a-InGaZnO4 (low density, 4.75 g/cc), O atom (neighbours Ga at 1.93 Å (which has 5 O), In at 2.09 Å (5 O), In at 2.11 Å (6 O), In at 2.16 Å (6 O); 3.86 Å from the defect) at interstitial H (charge -1; as H on metal; nearest metals In at 1.9 Å, Zn at 1.9 Å, In at 2.3 Å, Ga at 3.1 Å and In at 3.3 Å) by HSE06 on r2SCAN geometries (remark: such values missed their lab check; a learned potential made the glass; usually not the lowest form at this charge; includes a lasting rearrangement of the glass) -> ¹⁷O quadrupole coupling C_Q (eQV_zz/h) -1.94 MHz, EFG asymmetry parameter η 0.61